First-principles data

clean Pt(111), ordered monolayer of the carboxylic acid C12H24O2 (R-COOH → RCOO* + ½ H2, R = undecyl), 5 molecules/nm², 1 per cell by r2SCAN+rVV10 on rev-vdW-DF2 geometries (remark: this kind of calculation missed its lab check; such changes were mostly too negative) → WF shift vs. uncoated substrate -2.15 eV